monoclinic La2YCu3O6 (space group C2/m) by LDA -> mh* (harmonic average over directions) 1.712 m_e